First-principles data

Experimentally, undoped CdSe (α, P63mc) has a band gap of 1.74 eV (298 K).
Q: What does HSE give for a Mn_Cd center in wurtzite CdSe [No. 186] (sublattice concentration 1/18)?
A: The theoretical widest gap near the Fermi level is 1.518 eV, the theoretical gap between filled and empty levels is 1.518 eV, the net spin moment of the cell is 5 μB and the largest spin moment on one atom is 4.567 μB.

Task: estimate the HSEsol result for the (100) surface plane of monoclinic Co-Ni compound Co3Ni8 [No. 12] (thickness t = 7.5 Å).
Answer: density of states within about 0.2 eV of the Fermi level 0.226 states/eV per atom, spin polarisation near the Fermi level 9.86 % and largest spin moment on one atom 2.180 μB

Q: What does EAM (force field) give for Ta8Au [I4/mmm]?
A: The volume is 18.2 Å³/atom.

Task: estimate the rev-vdW-DF2 result for a Cl_N center in wurtzite AlN (sublattice concentration 1/36) (remark: doubtful: it includes the strain energy of another functional's geometry).
Answer: substitution energy 7.81 eV

Task: estimate the r2SCAN+D3(BJ) result for a neutral As-on-P antisite (site 1 of 2) in Ga3P2As [Cc] (36-atom cell, from the pure elements).
Answer: formation energy 0.18 eV

Q: What does HSE give for a Co_Ru center in orthorhombic La-Ru compound La3Ru [No. 62] (sublattice concentration 1/8)?
A: The substitution energy is 1.39 eV.

Task: estimate the MACE-MPA-0 (machine-learned potential) result for the (010) surface plane of monoclinic Sn6AsTe3S2 [No. 12] (thickness t = 19.1 Å).
Answer: surface energy 0.20 J/m2

Q: What does SevenNet-0 (machine-learned potential) give for Ge substituting for Ta in Ba2BiTaO6 [R-3] (1 in 4)?
A: The substitution energy is 5.37 eV.

Task: estimate the PBEsol+DMFT result for cubic Mn-Ir compound MnIr3 [No. 221].
Answer: largest lasting moment of a d shell in the paramagnet 1.989 μB, largest instantaneous moment of a d shell 2.753 μB and mass enhancement of the quasiparticles 2.897

Task: estimate the GGA-PBEsol result for Ir substituting for Co in Ca2CoNiN2 [Pmmm] (1 in 4) (remark: doubtful).
Answer: density of states within about 0.4 eV of the Fermi level 0.505 states/eV per atom, spin polarisation near the Fermi level -4.66 %, net spin moment of the cell 0.201 μB and largest spin moment on one atom 0.821 μB

Task: estimate the HSE06+D3 result for a sheet of Sb4STe5 [C2/m] (2 layers).
Answer: theoretical smallest direct gap 0.717 eV

Q: What does GGA-PBEsol give for tetragonal Mn-Fe-Co compound MnFe3Co [No. 107]?
A: The lattice constant a is 2.781 Å and the lattice constant c is 14.07 Å.

Task: estimate the GGA-PBEsol result for a neutral V_P center in monoclinic AgHgPS4 [No. 7] (simulation box of 28 atoms).
Answer: mean outward shift of the defect site's first shell of neighbours -0.505 Å and largest shift of a host atom 1.902 Å

Q: What does GGA-PBEsol give for the (110) surface plane of monoclinic Ba-Sr-Zn compound BaSr3Zn2 [No. 12] (thickness t = 12.8 Å)?
A: The density of states within about 0.2 eV of the Fermi level is 1.218 states/eV per atom.

Q: What does HISS give for YSeF [P-6m2]?
A: The theoretical widest gap near the Fermi level is 2.741 eV and the theoretical gap between filled and empty levels is 2.741 eV.

Q: What does HISS give for the (11-20) surface of GaAl3As3Sb [P3m1] (10.2 Å film) (remark: doubtful: it includes the strain energy of another functional's geometry)?
A: The surface energy is 0.65 J/m2.

Q: What does r²SCAN give for the (11-20) surface plane of rhombohedral Sr-Au-Ag compound SrAuAg2 [No. 160] (thickness t = 9.3 Å)?
A: The density of states within about 0.2 eV of the Fermi level is 0.367 states/eV per atom.

Task: estimate the r²SCAN result for the (010) surface plane of monoclinic cadmium zinc sulfide (CdZn2S3) [No. 9] (thickness t = 17.6 Å).
Answer: surface energy 0.51 J/m2

Q: What does GGA-PBEsol give for the (101) surface of Sc3PdGa2 [P4/mmm] (12.6 Å film)?
A: The surface energy is 1.66 J/m2.

Task: estimate the PET-OMat-S (machine-learned potential) result for the (110) surface plane of tetragonal TiHfCN [No. 123] (thickness t = 8.8 Å).
Answer: surface energy 1.31 J/m2

Task: estimate the WC result for the (101) surface plane of tetragonal lutetium molybdenum oxide (Lu2MoO6) [No. 121] (thickness t = 15.4 Å).
Answer: ionization potential 6.40 eV

Q: What does PET-OMat-S (machine-learned potential) give for FeCoNi3 [I4mm] (remark: without LO-TO splitting)?
A: The highest zone-center phonon is 276 cm-1.

Q: What does r²SCAN give for a Br_Si center in FeSi-type RuSi (sublattice concentration 1/16)?
A: The lattice constant a is 4.747 Å, the mean distance from the doped site to its 13 nearest neighbours is 2.829 Å and the change in volume per atom is 2.465 %.

Task: estimate the r²SCAN result for a Cl_Br center in rhombohedral KIBr2 [No. 166] (sublattice concentration 1/14).
Answer: substitution energy -0.24 eV